Calculated properties

[GGA-PBEsol] (010)-oriented Hg3Se2Te surface (Cc), film thickness 20.0 Å: specific surface energy = 0.19 J m-2
[r²SCAN] Mg2EuSi2 (Fmmm): calculated energy band gap = 0.00 eV
[PET-OMat-S (machine-learned potential)] Pt2TiCu8 (Cm): atomic volume = 13.0 Å³/atom
[WC] CuPdLa2Ge2 (P-6m2): electronic density of states near the Fermi level (within about 0.4 eV) = 0.689 states/eV per atom
[GGA-PBEsol] La2Ag3GaAl4 (P-4m2): electronic density of states near the Fermi level (within about 0.4 eV) = 0.491 states/eV per atom
[GAM] Sr2CaCu3O6 (C2/m): enthalpy of formation = -1.40 eV/atom
[r2SCAN+D3(BJ)] 1T-VS2 (P-3m1), Sb atom occupying a S lattice site (Sb_{S}), site fraction 1/18: electronic density of states near the Fermi level (within about 0.4 eV) = 0.493 states/eV per atom, spin polarization near the Fermi level = 46.66 %, maximum atom-resolved spin moment = 1.348 Bohr magnetons
[r²SCAN] Ni12Nb3Ta (Immm): calculated density = 10.03 g/cm3, average nearest-neighbor distance = 2.546 Å, a-axis lattice constant = 5.096 Å, unit cell dimension b = 7.425 Å, unit cell dimension c = 10.19 Å, average bond length from Ta to its 12 closest atoms = 2.572 Å
[LDA] (100)-oriented CuPtCo surface (I4mm), film thickness 4.0 Å: magnetization M = 0.71 μB/atom
[LDA] Al2BP3, (100) film, about 7 Å thick (on the ordered crystal's own axes): calculated energy band gap = 0.80 eV
[GGA-PBEsol] (001)-oriented CrSc2C2 surface (C2/m), film thickness 22.0 Å: electron work function = 3.39 eV
[PBEsol+SOC] GaRhU (P-62m): electronic density of states near the Fermi level (within about 0.4 eV) = 1.690 states/eV per atom, maximum atom-resolved spin moment = 1.324 Bohr magnetons, maximum magnitude of the site-projected orbital moment = 1.298 Bohr magnetons
[PET-OMat-S (machine-learned potential)] Al5In3N8 (Cm), neutral N vacancy (V_{N}) (site 5 of 8), vs. pure elements, 48 atoms/cell: energy of formation = 1.25 eV
[r2SCAN+SOC] Cu9Pd2Pt (P4/mmm), neutral Cu vacancy (V_{Cu}) (site 1 of 4), vs. pure elements, 48 atoms/cell (remark: doubtful: it includes the strain energy of another functional's geometry): energy of formation = 1.39 eV
[r²SCAN] θ-TaN, H atom occupying a N lattice site (H_{N}), 5.56% H substitution: electronic density of states near the Fermi level (within about 0.4 eV) = 0.206 states/eV per atom
[HSE] MnBi2Pd3O8 (P-1), Cd atom occupying a Bi lattice site (Cd_{Bi}), site fraction 1/4 (remark: doubtful: it includes the strain energy of another functional's geometry): substitutional energy = 0.66 eV
[r²SCAN] IrSc2 (Fd-3m), Hf atom occupying a Sc lattice site (Hf_{Sc}) (6-fold site), site fraction 1/16: electronic density of states near the Fermi level (within about 0.4 eV) = 0.757 states/eV per atom
[PET-OMAD-S (machine-learned potential)] PbCsBr3 (Cmcm): VRH shear modulus G = 6.03 GPa, polycrystalline Young's modulus (Hill) = 15.99 GPa, VRH Poisson's ratio = 0.326, polycrystalline longitudinal sound velocity = 2.124 km/s, polycrystalline shear wave velocity = 1.078 km/s, θD^el = 107.8 K [experimental value: PbCsBr3 (Pnma): Young's modulus = 15.8 GPa]
[HISS] Cu2CaO3 (Pmmn), Ga atom occupying a Cu lattice site (Ga_{Cu}), site fraction 1/16: electronic density of states near the Fermi level (within about 0.4 eV) = 0.178 states/eV per atom
[TASK] CoRu5 (P-3m1): electronic density of states near the Fermi level (within about 0.4 eV) = 0.846 states/eV per atom, spin polarization near the Fermi level = -8.70 %, maximum atom-resolved spin moment = 1.835 Bohr magnetons
[LDA] BaGa (I4/mmm), (100) surface, 11.0 Å film (remark: doubtful): electronic density of states near the Fermi level (within about 0.2 eV) = 0.958 states/eV per atom
[DD-RSH-CAM] pseudobrookite-type Ti2MgO5, Ru atom occupying a Ti lattice site (Ru_{Ti}), site fraction 1/12: calculated largest gap near EF = 4.196 eV, calculated highest occupied to lowest unoccupied eigenvalue gap = 4.196 eV, net spin magnetic moment per cell = 2 Bohr magnetons, maximum atom-resolved spin moment = 1.317 Bohr magnetons [experimental value: undoped Ti2MgO5 (pseudobrookite, Cmcm): band gap = 3.4 eV]
[HISS] Sr2HfPbO6 (P21/c), (010) surface, 11.8 Å film: calculated energy band gap = 3.99 eV
[HSE] (0001)-oriented Al3Zn2 surface (P-3m1), film thickness 11.5 Å: electronic density of states near the Fermi level (within about 0.2 eV) = 0.369 states/eV per atom